Computed values

We ran LAK with a full core hole on r²SCAN geometries on an O atom (neighbours Ga at 1.91 Å (which has 4 O), Ga at 1.94 Å (4 O), In at 2.20 Å (5 O), Zn at 2.24 Å (4 O); 3.59 Å from the defect) at an O vacancy (charge 0; the missing O was bonded to 1 In, 1 Ga and 2 Zn; nearest metals Ga at 1.7 Å, Zn at 1.8 Å, Zn at 2.3 Å, In at 2.4 Å and Zn at 3.2 Å) in amorphous InGaZnO₄ (a-InGaZnO₄) (broadening width 1 eV, energies corrected to reproduce the experimental peak in ZnO) (remark: not checked against measurements; a learned potential made the glass) and found that its O K-edge absorption intensity at the top of peak 1 of 3 (as a cross section) is 1.57 Mb, its cross section at the 2nd of 3 maxima in the O K-edge NEXAFS is 0.80 Mb and its O K-edge XANES intensity at the top of peak 3 of 3 (as a cross section) is 0.40 Mb.